With DFT-r2SCAN, we obtain for BaEu₂F₈ [C2/m] a Eu–F nearest-neighbor distance of 2.29 angstrom and a Ba–F nearest-neighbor distance of 2.72 angstrom.
With DFT-r2SCAN, we obtain for TiNbSn2Sb2 [P4mm] a Ti 3d orbital occupancy per atom of 3.0, an occupied Ti 3d band center relative to the Fermi level of -1.45 eV, a Nb 4d orbital occupancy per atom of 4.4, an occupied Nb 4d band center relative to the Fermi level of -2.16 eV, a Sn 5s orbital occupancy per atom of 1.3 and an occupied Sn 5s band center relative to the Fermi level of -8.04 eV.
With r²SCAN+rVV10, we obtain for NiSbTe₃ [C2/m] a DOS at the Fermi level (SOC included) of 0.54 per eV per atom.
Calculations on ScAu₄In [C2/m] with DFT-r2SCAN yield a formation enthalpy of -0.54 eV/atom.
With r²SCAN+rVV10, we obtain for Pt₂RhTe₆ [C2/m] a formation enthalpy of -0.40 eV/atom.
With DFT-r2SCAN, we obtain for NbRh4Ga3 [Pmma] a mean Bader effective charge QB of Nb of 1.43 e, a mean Bader effective charge QB of Rh of -0.74 e and a mean Bader effective charge QB of Ga of 0.51 e.
With r²SCAN+U, we obtain for Mn₄(P₄O₁₃)(PO₄)(P₂O₇) [P-1] a hole effective mass along a of 1.5 m0, an effective hole mass along a direction 19 degrees from the crystallographic b axis of 19 m0 and a hole effective mass mh* at 7° from the (001) normal of 34 m0.
With r²SCAN+rVV10, we obtain for K3H2At3 [P-1] a me* (DOS) of 0.47 m0, a conduction band effective density of states Nc at room temperature of 8e+18 cm^-3, an energy separation to the next conduction band of 0.88 eV, a hole effective mass of 2.1 m0, a valence-band density-of-states effective mass of 2.8 m0 and an effective density of states in the valence band at room temperature of 1.2e+20 cm^-3.